DFT results

[r2SCAN+rVV10] parallel bilayer of CdI2-type ZnBr2 on HfSe2 with its upper layer shifted 5/12 of the cell's long diagonal from AbC CaB stacking, in-plane positions lettered from the bottom up, anions as capitals, layers strained to match, AbC AbC corresponds to 1/3 (remark: not checked against measurements): energy relative to AbC AbC stacking = 8.26 meV per unit cell, interlayer spacing between the facing atomic planes = 3.276 Å, electrostatic potential step (vacuum above minus below) = 91.2 mV
[r2SCAN+rVV10//rev-vdW-DF2] solid Zr(C20H29)(C7H7) (C20H29 has SMILES c1c(C2CCCC2)c[c-](C2CCCC2)c1C1CCCC1, C7H7 has SMILES C1=CC=C[CH-]C=C1), molecular crystal, space group Pna21, 8 formula units per primitive cell, an ordered model of a disordered crystal (remark: the same calculation in rev-vdW-DF2 missed its lab check on differences between like compounds): static sublimation energy (no vibrations) = 174.8 kJ/mol, sublimation enthalpy at 298 K (estimated as the static energy minus 2RT) = 169.8 kJ/mol
[optB88-vdW//rev-vdW-DF2] H2O(ads) → OH(ads) + H(ads) on chd-precovered (1.2 nm⁻²) Ru(10-15), 1.69 nm² cell, chd: 1,3-cyclohexadiene (remark: not checked against measurements): reaction energy (each species adsorbed separately) = -0.82 eV
[HSE06 on r2SCAN geometries] InAs (space group F-43m) doped with 5.6×10²⁰ cm⁻³ Sn occupying 3.12% of the As sublattice, neutral dopants in a periodic supercell, lattice constants fixed at the undoped r2SCAN+rVV10 values, without SOC (remark: not checked against measurements): number of free holes per dopant = 1, calculated band gap of the undoped host = 0.381 eV